Calculated properties

According to rSCAN, a neutral Pb vacancy (VPb) (site 1 of 3) in PbSiO$_{3}$ (space group P2/c, no. 13) (60-atom simulation cell, with respect to the elemental phases) (remark: doubtful: it includes the strain energy of another functional's geometry) has a formation enthalpy of 5.33 eV.

At the GGA-PBEsol level, a neutral C interstitial in Ag2Cu3Al2 (space group R3m) (28-atom cell, from the pure elements) shows a formation enthalpy of 1.74 eV.